wurtzite Al0.75Sc0.25N containing 8.33 at.% gallium relative to total cations, (0001)-oriented film at +2% biaxial strain, single Al32Sc12Ga4N48 special quasirandom structure by GGA-PBEsol (remark: not checked against measurements) => ε⊥(0) relative to c at fixed strain 10.08, static relative permittivity εr along c at constant strain 14.39
non-crystalline SiO2, one NO molecule by transition-state theory on PBE0-D3(BJ) on r2SCAN+rVV10 geometries (remark: not checked against measurements; a learned potential made the glass; the search can miss sites where the gas takes an electron or reacts; uncertain by an order of magnitude or more; a real film may be far more permeable) => common logarithm of the infinite-dilution permeability in mol m⁻¹ s⁻¹ Pa⁻¹ at T = 25 °C (median of 5 supercells) -27.8, common logarithm of the infinite-dilution permeability in mol m⁻¹ s⁻¹ Pa⁻¹ at T = 200 °C (median of 5 supercells) -23.2, common logarithm of the infinite-dilution permeability in mol m⁻¹ s⁻¹ Pa⁻¹ at T = 400 °C (median of 5 supercells) -20.8, common logarithm of the infinite-dilution permeability in mol m⁻¹ s⁻¹ Pa⁻¹ at T = 900 °C (median of 5 supercells) -18.3
the aqueous cleavage of the Si-C bond of SiF3-CH3 (a cluster model of a low-k organosilicate) by OH⁻ with N(CH3)4⁺, 3 further explicit waters, etchant at 1 mol/L, its parts already together, associative path by ωB97M-V/SMD//B3LYP-D4 (remark: this method missed its lab check) => gas-phase electronic term ΔE‡_gas of the Gibbs energy of activation at 25 °C 179.4 kJ mol⁻¹, continuum solvation component of the Gibbs free energy barrier at 25 °C -35.1 kJ mol⁻¹, zero-point vibrational energy (ZPVE) contribution to the Gibbs energy of activation at 25 °C -6.8 kJ mol⁻¹, thermal enthalpy contribution to ΔG‡ at 25 °C -5.9 kJ mol⁻¹, −TΔS contribution to ΔG‡ at 25 °C 14.3 kJ mol⁻¹
Ca–Y pair (neutral atoms, isolated), pair energy minus the sum of the isolated-atom energies, lowest state found by scalar-relativistic CCSD(T) (remark: not checked against measurements) => E_int at R = 0.9 Å 210.1 eV, E_int at R = 1 Å 138.7 eV, E_int at R = 1.1 Å 94.21 eV, E_int at R = 1.2 Å 64.97 eV, E_int at R = 1.3 Å 45.30 eV, E_int at R = 1.4 Å 31.86 eV
tetragonal BaTiO3 (P4mm), H on O's site, on the 1b site with 2 Ti neighbours at a mean 2.05 Å by HSE06 hybrid DFT (remark: the perfect host is probably unstable at 0 K; a further charge may be stable; this method missed its lab check) => highest stable charge q 1 e, lowest stable charge state 0.00 e
clean Cu(111), reaction RuO4 → RuO4* (between the inhibitors) at a full inhibitor layer of 1,2,4-triazole (bound by triazole → C2H2N3* + ½ H2; 5.4 per nm²), supercell area 1.48 nm², p_gas = 10 Pa by transition-state theory on rev-vdW-DF2//r2SCAN+rVV10 (remark: not checked against measurements; a structure isn't fully relaxed; from a constrained structure, not a true saddle; the inhibitors move aside, over an unknown barrier; the top may be a constrained point on the way into the layer; with estimated vibrations) => log10(k_rev/s⁻¹) at 250 °C 0.2
Mo(H2O)(NH2)/β-Mo2N(001) (mixed Mo/N termination) by r2SCAN+rVV10//rev-vdW-DF2 (remark: the same calculation in rev-vdW-DF2 missed its lab check) => formation energy relative to Mo(s), NH3(g), H2O(g) and H2(g) -0.57 eV
4H-carborundum, Fe_i defect, net magnetization 3 μB (q = +1), 2 μB (q = 0), metastable geometry for q = +1 by HSE06 hybrid DFT (remark: such barriers missed their lab check, and real ones can be far lower) => non-radiative electron-capture barrier by Marcus theory, starting from charge state +1 0.75 eV, Eb (Marcus), hole capture, q = 0 1.10 eV
rutile TiO2 (P42/mnm), Ba on Ti's site by DD-RSH-CAM => nearest-neighbour Ba–O distance, charge state 0 2.37 angstrom, barium displacement from the lattice site in the 0 charge state 0.61 angstrom, nearest-neighbour Ba–O distance, charge state -2 2.34 angstrom, barium displacement from the lattice site in the -2 charge state 0.28 angstrom
DB_As + F (As back-bonded to 2 Ga and 1 In) near the Al2O3/In0.5Ga0.5As(110) interface, In0.5Ga0.5As side of interface 2, the lower (110) face of In0.5Ga0.5As against Al2O3, 1.0 Å in by HISS (remark: one site in one model; the site was built around H, so may be tight; a lower structure may be missing; the passivant doesn't stay bonded at the defect; the defect moves or rebonds away from this site; not checked against measurements) => binding energy relative to an isolated F atom with the Fermi level at the conduction band minimum of In0.5Ga0.5As (positive = bound) 3.51 eV
interstitial N at the C54-TiSi2(001)/Ti-terminated TiN(111) coincidence interface, 1 solute per 1.38 nm², 7:19 surface-cell coincidence, twist 4.2°, TiN strain -3.1% and -3.6%, axes set so that a < b < c by r2SCAN meta-GGA (remark: not checked against measurements; an idealized interface, with no sites tried inside the TiN; may not be fully relaxed; the host has moments that may be an artifact; the interface was relaxed in a higher electronic state; the conductor would break within itself first) => fracture-surface segregation energy of an interstitial solute relative to bulk TiSi2, solute on the TiN side (negative if bound) -3.08 eV
CaAgBi intermetallic (P6_3/mmc), geometry optimized at the r²SCAN level by r2SCAN + spin-orbit coupling (remark: without dispersion, so weakly bound layers or chains may lie too far apart; its Fermi surface is small, so slight doping could change this greatly) => average carrier speed at the Fermi level 4.60 ×10⁵ m/s